Computed values

Li₂Mg₄CoAu [R3̄m], +1.2% uniaxial deformation along [0001] by r²SCAN -> density of states within about 0.2 eV of the Fermi energy 0.502 states/eV per atom
Fe₂PtPd₃Ni₂ [Amm2], +3.6% uniaxial deformation along [010] by PBE -> density of states within about 0.2 eV of the Fermi energy 0.758 states/eV per atom, spin polarization near the Fermi level -60.97 %, highest spin moment of any atom 3.249 Bohr magnetons
HfVMn [Imma], +2% uniaxial deformation along [001] by PBE+SOC -> density of states within about 0.2 eV of the Fermi energy 0.711 states/eV per atom
CoPd₂NiGe₄ [Pm], under biaxial strain of -1.5% in the (001) plane, other dimensions fixed by PBEsol -> density of states within about 0.2 eV of the Fermi energy 0.298 states/eV per atom, energy relative to the unstrained structure 7.548 meV/atom, mean in-plane normal stress in the tension-positive convention -5.830 GPa
cubic LaFeO₃, under 4 GPa pressure by PBE -> density of states within about 0.2 eV of the Fermi energy 0.503 states/eV per atom, spin polarization near the Fermi level -64.34 %
TiMo₂Si₂C₅ [R3m], +3% uniaxial deformation along [11̄00] by r²SCAN -> density of states within about 0.2 eV of the Fermi energy 0.395 states/eV per atom
NiFe [R3̄m] by PBEsol (remark: doubtful) -> density of states within about 0.2 eV of the Fermi energy 0.979 states/eV per atom
Sn₄C₃Ge [P3m1] by rev-vdW-DF2 -> density of states within about 0.2 eV of the Fermi energy 0.225 states/eV per atom
TaNbCN [P3m1], under biaxial strain of +2.4% in the (0001) plane by r2SCAN+rVV10 -> density of states within about 0.2 eV of the Fermi energy 0.590 states/eV per atom
Rb4PCl [P-6m2], on the lattice of Cs4PCl by PBEsol (remark: doubtful) -> density of states within about 0.2 eV of the Fermi energy 0.070 states/eV per atom
CoTiO₂Br₂, 2D sheet, uniaxially strained in-plane by +2%, normal to a shortest lattice vector, remaining dimensions unchanged by PBEsol -> density of states within about 0.2 eV of the Fermi energy 0.454 states/eV per atom, spin polarization near the Fermi level -75.98 %, highest spin moment of any atom 2.391 Bohr magnetons, energy relative to the unstrained structure 3.244 meV/atom, 2D uniaxial stress σ (positive in tension) 2.528 N/m
NiCu₂Al [P2/m], under biaxial strain of +0.5% in the (001) plane by PBE -> density of states within about 0.2 eV of the Fermi energy 0.458 states/eV per atom, avg. Fermi velocity v_F 5.247 10⁵ m/s, energy relative to the unstrained structure 0.251 meV/atom
RuNiAl₂ [P4/mmm], under biaxial strain of -3% in the (001) plane, other dimensions fixed by PBE -> density of states within about 0.2 eV of the Fermi energy 0.334 states/eV per atom, avg. Fermi velocity v_F 5.555 10⁵ m/s
Li₆CSe [P6̄m2], under 9 GPa pressure by RPBE -> density of states within about 0.2 eV of the Fermi energy 0.103 states/eV per atom
HfZrTiN₃ [P3m1], under biaxial strain of -0.75% in the (0001) plane by PW91 -> density of states within about 0.2 eV of the Fermi energy 0.349 states/eV per atom
WMoN₂ [Pmm2], under biaxial strain of +3% in the (001) plane, other dimensions fixed by r²SCAN -> density of states within about 0.2 eV of the Fermi energy 0.547 states/eV per atom, avg. Fermi velocity v_F 5.117 10⁵ m/s
Pt7Cu [Fm-3m] by PBEsol -> density of states within about 0.2 eV of the Fermi energy 1.265 states/eV per atom
Ru2P3 [P63/mmc] by LAK -> density of states within about 0.2 eV of the Fermi energy 0.579 states/eV per atom
Au₄MnO₄ [I4̄2m], +1.5% uniaxial deformation along [001] by PBE+rVV10L -> density of states within about 0.2 eV of the Fermi energy 0.403 states/eV per atom, spin polarization near the Fermi level 62.27 %, highest spin moment of any atom 0.646 Bohr magnetons
CsCl-type RuAl, lattice parameters set to RuGa values by PBE -> density of states within about 0.2 eV of the Fermi energy 0.851 states/eV per atom, avg. Fermi velocity v_F 5.236 10⁵ m/s, Drude ħω_p (rms average over x, y and z) 7.525 eV, direction-averaged ρλ 5.719 10⁻¹⁶ Ω m²
MnRhCd2 [Fm-3m], at 3 GPa by r²SCAN -> density of states within about 0.2 eV of the Fermi energy 0.583 states/eV per atom, avg. Fermi velocity v_F 5.635 10⁵ m/s, spin polarization near the Fermi level -24.65 %, highest spin moment of any atom 4.065 Bohr magnetons
Cu2Al3 [P-3m1] by PBEsol -> density of states within about 0.2 eV of the Fermi energy 0.250 states/eV per atom
SnZrSSe₃ [Pm], lattice parameters set to SnPtSSe₃ values by r2SCAN+D3(BJ) -> density of states within about 0.2 eV of the Fermi energy 0.110 states/eV per atom
AuBe5-type LuCu₅, under biaxial strain of -1% in the (001) plane by LDA -> density of states within about 0.2 eV of the Fermi energy 0.529 states/eV per atom